Task: estimate the HSE06-D3(BJ)//r2SCAN+rVV10 with a ωB97M-V cluster correction result for the reaction O-ZnMe* + NH3 → O-Zn(NH2)* + CH4 (co-reactant's ligand exchange; following O-H* + ZnMe2 → O-ZnMe* + CH4; the grafted Zn is bonded to one O of the surface) on (101) surface of α-cristobalite SiO$_2$ with 4.9 Q³ silanols per nm² (1.63 nm² cell) (remark: r2SCAN+rVV10 missed its lab check on barriers).
Answer: activation barrier (from the adsorbed state) 1.17 eV, transition-state energy (relative to the separated reactants) 0.24 eV, reverse barrier (from an intermediate) 1.49 eV and overall barrier (largest rise from any state to a later one, desorption included) 1.17 eV

Q: What does LAK on r2SCAN geometries give for an O atom (bonded to 1 In and 2 Ga at 1.84 to 2.33 Å) in amorphous InGaO_x (In/Ga = 1/5) (defect-free, quenched sample 3) (remark: such values missed their lab check; a learned potential made the glass)?
A: The quadrupole coupling C_Q of ¹⁷O is 5.19 MHz.

Task: estimate the LAK on r2SCAN geometries result for an O atom (bonded to 2 Ga and 1 Zn at 1.85 to 2.00 Å) (the lower in coupling of 2 such) in amorphous Ga-Zn oxide (Ga:Zn = 2:1) (defect-free, quenched sample 8) (remark: such values missed their lab check; a learned potential made the glass; the sign means little, as η is near 1).
Answer: quadrupole coupling C_Q of ¹⁷O -4.75 MHz

Task: estimate the optB88-vdW on rev-vdW-DF2 geometries result for an ordered monolayer of the phosphonic acid C12H11O3P (R-PO(OH)2 → RPO3H* + ½ H2, R = biphenyl-4-yl) on (111) face of bare iridium (3.93 molecules per nm², 2 per cell) (remark: not checked against measurements; noisy by about 0.05 eV).
Answer: work function of the uncoated surface 5.78 eV

Q: What does r²SCAN give for a S$_{\mathrm{N}}$-Ga$_{\mathrm{Al}}$ pair in 2H-aluminium nitride (in its lowest form at each charge) (remark: not checked against measurements)?
A: The relaxation volume (charge -1, Fermi level at the valence band top) is 20.1 Å³, the relaxation volume (charge -1, Fermi level at the conduction band bottom) is 13.3 Å³, the slope of the formation energy with tensile biaxial strain in the (001) plane (charge -1, Fermi level at the valence band top) is -425 meV/%, the slope of the formation energy with tensile strain under uniaxial stress along [100] (charge -1, Fermi level at the valence band top, minimum over orientations) is -157 meV/% and the slope of the formation energy with tensile strain under uniaxial stress along [100] (charge -1, Fermi level at the valence band top, maximum over orientations) is -149 meV/%.

Task: estimate the PBEsol result for the band of the bend of OH bonded to two Al and Ti (the 2nd highest in wavenumber of 4 such; one mode per cell) at the reacting site after the step O-SiMe3* + TiCl4 → O-TiCl3* + SiMe3Cl (earlier: SiMe3(NMe2) binds at O-H and loses NMe2 as HNMe2) on OH-terminated α-Al$_2$O$_3$(0001) with 15.3 bridging OH nm⁻² (1.4 nm² cell) (remark: not checked against measurements; the product may have lower forms).
Answer: infrared intensity (per cell, field normal to the surface) 44 km/mol

Q: What does PBE0-D3(BJ)/SMD//B3LYP-D4 give for the aqueous cleavage of the Ge-O bond of Ge(GeH3)3-OGeH3 (a cluster model of germanium's native oxide) by H2O2 (keeping its O-O bond) (3 further explicit waters, etchant at 1 mol/L, direct path with no adduct) (remark: this method missed its lab check; no saddle was found, so a constrained structure stands in for it)?
A: The Gibbs energy of the transition state relative to the separated reactants (Ge-O forms and Ge-O breaks, 25 °C) is 109.0 kJ/mol.

Task: estimate the rev-vdW-DF2 result for the reaction HCOOH* → COOH* + H* on Rh(111) precovered with 3.0 PF3 per nm² (1.01 nm² cell) (remark: not checked against measurements).
Answer: reaction energy (each species adsorbed separately) -0.57 eV

Task: estimate the r2SCAN+rVV10 result for (Sc, V) co-doped monoclinic HfO$_2$ (P21/c) with 6.25% Sc and 6.25% V on the cation sites (stress-free, one quasi-random Hf28Sc2V2O64 cell).
Answer: mean Bader charge of Sc 2.12 e, mean Bader charge of Hf 2.72 e, mean Bader charge of V 2.36 e and mean Bader charge of O -1.33 e

Task: estimate the rev-vdW-DF2 result for the reaction Ni(CH2CHCH2)Cp(g) + 1/3 HCHO(g) → Ni(s) + 5/3 CpH(g) + 1/3 H2O(g) (remark: this method missed its lab check, putting depositions too far uphill).
Answer: electronic reaction energy -0.59 eV, reaction free energy with each gas at 1 bar (200 °C) -1.03 eV, reaction free energy with each gas at 1 bar (300 °C) -1.11 eV and reaction free energy with each gas at 1 bar (400 °C) -1.20 eV

Task: estimate the r²SCAN result for a Zn atom (bonded to 4 O; 2.52 Å from the defect) at interstitial H (charge -1; as a hydroxyl; nearest metals Zn at 2.4 Å, Zn at 2.4 Å, Zn at 2.5 Å, Zn at 2.8 Å and In at 2.9 Å) in amorphous In-Ga-Zn oxide (In:Ga:Zn = 1:1:2) (remark: not checked against measurements; a learned potential made the glass; it may ionize in a larger cell; metals trap two of the electrons, and in HSE06 such forms are almost never as stable as charge +1; includes a lasting rearrangement of the glass; without the cell's charged background, about 0.2 eV higher per unit of positive charge; with the core hole its sign may differ).
Answer: initial-state Zn 1s binding-energy shift (relative to its element's mean in the defect-free film) 0.50 eV and initial-state Zn 1s binding-energy shift (relative to the same atom without the defect) 0.48 eV

Task: estimate the r²SCAN result for Ag$_{\mathrm{Zn}}$ in cubic zinc(II) sulfide (net spin 2 μB at charge +1 and 1 μB at charge 0) (remark: one charge would lose its carrier to a band; depends on the cell's size; such values missed their lab check).
Answer: relaxation energy (charge +1, from the geometry of charge 0) 0.11 eV, Huang Rhys factor (charge +1, from the geometry of charge 0) 4.5, effective phonon energy (charge +1, along the +1/0 configuration coordinate) 10 meV, relaxation energy (charge 0, from the geometry of charge +1) 0.12 eV, Huang Rhys factor (charge 0, from the geometry of charge +1) 4.8 and effective phonon energy (charge 0, along the +1/0 configuration coordinate) 12 meV